orthorhombic palladium monosilicide (PdSi) [Pmmn, #59], (001) surface, 5.0 Å thin film | WC (remark: doubtful: it includes the strain energy of another functional's geometry) | surface energy γ 1.24 J/m2
SrCaSTe [R3m], (11-20) surface, 4.4 Å film | PBE0@PBE | electron affinity (EA) 1.78 eV
HfSeTe, Nb_Hf defect in a sheet, 25% Nb doping | PBEsol | z_max − z_min of the atomic positions 3.446 Å | mean distance between the dopant and its 6 nearest neighbours 2.709 Å | per-atom area change ΔA/A_0 -4.629 %
InGa₂Al₃Te₆, two-dimensional (2D) nanosheet | revPBE (remark: doubtful) | electron affinity (EA) 3.32 eV
monoclinic ordered Si₀.₅Ge₂.₅N₄ [Pm, #6], V_Ge⁰ defect (site 2 of 5), 28-atom supercell | PBE | avg. 1NN radial relaxation around the defect (+ outward, − inward) 0.025 Å | maximum host-atom displacement Δr_max 0.223 Å
monoclinic ordered AlP₀.₅Sb₀.₅ [Cm, #8], (010) surface, 8.3 Å thin film | HSE06@PBE | calculated band gap 1.64 eV
δ-titanium dihydride [Fm3̄m, #225], (111) surface, 10.2 Å thin film | PW91 | density of states within about 0.2 eV of the Fermi energy 0.751 states/eV per atom
monoclinic MgZnCd₄O₆ [Cm, #8] | SevenNet-0 (machine-learned potential) | B_0 100 GPa
MoWO6 [P4mm], P substituting for O (next to 1 W), under +1.5% of biaxial strain in the (001) plane, 16.7% P | PBEsol | lattice parameter along the a axis 5.384 Å | unit-cell parameter c 4.938 Å | mean nearest-neighbor distance d_NN of the dopant site 2.266 Å | relative change in volume per atom 26.02 %
hexagonal ordered NiSe₀.₅S₀.₅ [P6̄m2, #187], (112̄0) surface, 7.1 Å thin film | LDA (remark: doubtful: it includes the strain energy of another functional's geometry) | surface energy γ 0.78 J/m2
tetragonal cadmium(II) sulfide (CdS) [I4/mmm, #139], Ga_Cd defect, +3% (001) epitaxial strain, dopant fraction 1/16 | PET-OMat-S (machine-learned potential) | substitution energy E_sub 0.29 eV
monoclinic Sr₂MgB₂S₆ [C2/m, #12], (100) surface, 4.8 Å thin film | HSE06@PBE | electron affinity (EA) 1.99 eV
ordered Mo₀.₇₅W₀.₂₅Te₂, two-dimensional (2D) nanosheet | MACE-MPA-0 (machine-learned potential) | enthalpy of mixing from the two-dimensional end members MoTe₂ and WTe₂ of the same structure type 1.148 meV/atom
trigonal Ti₃Co₃Ge₂Si [P3, #143], V_Ge⁰ defect (next to 3 Co and 6 Ti), 27-atom host supercell, chemical potentials taken from the elemental phases | r2SCAN | formation enthalpy 3.09 eV
tetragonal Ba₂TiNbO₆ [P4/mmm, #123], Mg_Ti defect, 1 of 4 replaced | PBE | substitution energy E_sub 0.54 eV
cubic PbGe [F4̄3m, #216] | PBEsol | lattice parameter along the a axis 6.322 Å